DFT results

Al2AsSb [C2/m], Ge substituting for Sb, 1 in 18
functional: GGA-PBEsol
lattice constant a: 6.486 Å
cell parameter along the b axis: 3.801 Å
length of lattice vector c: 6.975 Å
doped-site bond distance d_avg, averaged over the 6 nearest neighbours: 2.724 Å
ΔV_atom/V_atom: -0.575 %